Cs2MoF6 (P-3m1), neutral H interstitial, 27-atom cell, from the pure elements | SCAN+rVV10 (remark: doubtful: it includes the strain energy of another functional's geometry) | defect formation energy 0.84 eV
triclinic LiNaPb2BrCl5 (P1) | rev-vdW-DF2 (remark: doubtful: it includes the strain energy of another functional's geometry) | formation energy referenced to the R3 phases of LiNaPb2Cl6 and LiNaPb2Br6 0.993 meV atom⁻¹
monoclinic ZrTaW2C4(001) surface (P21/m), 9.0 Å film | DFT-PBEsol | density of electronic states g(E) within roughly 0.2 eV on either side of the Fermi level 0.424 states/eV per atom
Sb6S2Te7 (C2/m) | GAM (remark: doubtful: it includes the strain energy of another functional's geometry) | E_form 0.01 eV per atom
tetragonal YTiGe(100) surface (I4/mmm), 4.0 Å film | HSE12 (remark: doubtful) | E_vac − E_CBM 3.05 eV
monoclinic La3Zn8In3 (C2/m), cadmium dopant on an indium site (Cd_In) (8-fold site), 1 in 6 | BEEF-vdW | density of electronic states g(E) within roughly 0.4 eV on either side of the Fermi level 0.560 states/eV per atom
tetragonal LaMnTiGe2(100) surface (I-4m2), 8.1 Å film | BEEF-vdW (remark: doubtful) | magnetization M 0.51 μB/atom
monoclinic Ta2WS5Se (Cm), two-dimensional crystal, 2 layers | DFT (LDA) | density of electronic states g(E) within roughly 0.2 eV on either side of the Fermi level 0.578 states/eV per atom